We ran DFT-LDA on the (010) surface of TiVO4 (Cmmm) (13.0 Å film) and found that its magnetic moment is 0.17 μB per atom. We ran DFT (PBE) on a (0 1 0)-oriented Ge1 O4 V1 surface (#65) (9.7-Å-thick slab) and found that its magnetic moment is 0.16 μB per atom.